According to MACE-MPA-0 (machine-learned potential), a neutral palladium antisite on the magnesium site in B2 MgPd (32-atom cell, Mg-rich) has an E_f of 2.31 eV.